First-principles data

* one added water molecule (whole or as two hydroxyls) in amorphous InGaZnO4 (cooled at 270 K/ps), at a site beside a void where it rests at charge 0 as two hydroxyls, with O bonded to Ga at 1.91 Å, In at 2.22 Å, Zn at 2.35 Å, and O bonded to Zn at 2.00 Å, Zn at 2.06 Å, In at 2.25 Å, Fermi level at the conduction band minimum, against water vapour: HISS (remark: a learned potential made the glass; not checked against measurements, and a related check on crystals missed; without dispersion; one site in one model; includes a lasting rearrangement of the glass) defect formation energy, q = 0 -1.80 eV